Computed values

[DFT (PBEsol)] Zr₂Ge (101̄0) (space group P6̄2m), 12.8 Å film: work function = 3.72 eV
[DFT (PBEsol)] NaCrSe₂ (112̄0) (space group R3m), 7.4 Å film: work function = 4.09 eV
[HSEsol] CaCo₂Si₂ (100) (space group I4/mmm), 11.5 Å film: work function = 4.07 eV
[HSE06 hybrid DFT] VHf₃NbC₅, (010)-oriented slab, about 9 Å thick (on the ordered crystal's own axes), with W for the outermost Nb: work function = 3.64 eV